Computed values

diffusion of the pair of substitutional Ti and a vacancy on Si sites along the (114)[1-10] symmetric tilt grain boundary in C11b WSi2 | r2SCAN meta-GGA (remark: not checked against measurements) | ΔE_seg (reference: same defect in bulk WSi2, negative = segregation favored) -2.91 eV
diffusion of the pair of substitutional P and a vacancy on Si sites along the coincidence interface of tetragonal WSi2(110) with Ti-terminated TiN(111), matched at 4:9 surface cells, rotated by 0.2°, TiN strained by 1.2% and 0.4% | DFT (PBEsol) (remark: the same calculation in r2SCAN missed its lab check; an idealized interface) | ΔE_seg (reference: same defect in bulk WSi2, negative = segregation favored) -1.17 eV